Simulation summary

With r2SCAN, we obtain for monoclinic BaCaY2O8 (space group Cm) an average distance from the Ba site to its 7 nearest neighbors of 2.644 Å.